Calculated properties

formula & case & theory & on-site force constant along the stiffest axis (all other atoms fixed) [eV/Å²] & middle eigenvalue of the on-site force-constant matrix with all other atoms held fixed [eV/Å²] & self-force constant along the softest principal axis with the rest of the lattice frozen [eV/Å²] & harmonic zero-point energy difference (H minus D) [meV] \\
\hline
hexagonal BN & hydrogen interstitial defect, at the measured lattice, charge -1, C3v symmetry, atom: the defect's H, with 1 B as neighbours & r2SCAN & 22.9 & 4.07 & 4.05 & 80 \\